Calculations on amorphous indium gallium zinc oxide (In:Ga:Zn = 5:1:3 in atomic ratio) with interstitial hydrogen (independent structural model 3 with 168 atoms) with HSE06 + transition-state theory with r²SCAN prefactors (remark: a learned potential made the glass; the activation energy is too high, to judge by measurements) yield an activation energy of the defect diffusion coefficient, charge +1, 100–400 °C of 1.22 eV and a log10 of the diffusion prefactor in cm²/s (charge +1, 100 to 400 °C) of -2.0.
With HISS, we obtain for N occupying the oxygen site in a-InGaZnO4 cooled from the melt at 3 K/ps (nearest neighbors of the original O atom: Ga (1.88 Å), Zn (2.02 Å), Zn (2.10 Å), In (2.29 Å)) (remark: a learned potential made the glass; not checked against measurements, and a related check on crystals missed; one site in one model; includes a lasting rearrangement of the glass) a (+/-) CTL below the CBM of 0.98 eV and a (+/-) CTL above the VBM of 2.52 eV.
With rev-vdW-DF2, we obtain for CH3NHCH2/Cu(111) a net QTAIM charge on the adsorbate of -0.15 e, a ΔΦ (after minus before adsorption) at one adsorbate per 0.9 nm² of -0.94 eV and a harmonic ν_max of the adsorbate of 3343 cm-1.
With HSE06 on r²SCAN geometries, we obtain for an O atom (neighbours Zn at 2.00 Å (which has 4 O), In at 2.19 Å (6 O), In at 2.23 Å (4 O), In at 2.25 Å (6 O); 3.45 Å from the defect) at an O vacancy (charge +1; the missing O was bonded to 1 In, 1 Ga and 1 Zn; nearest metals In at 1.9 Å, Zn at 2.3 Å, Ga at 2.6 Å, In at 3.0 Å and In at 3.2 Å) in amorphous oxide with a metal composition of In:Ga:Zn = 2:3:1 (remark: a learned potential made the glass; this form is never the stable one in HSE06) a s-projected atomic spin population (PAW sphere) of 0.006 electrons and an atomic p spin population (PAW sphere) of 0.040 electrons.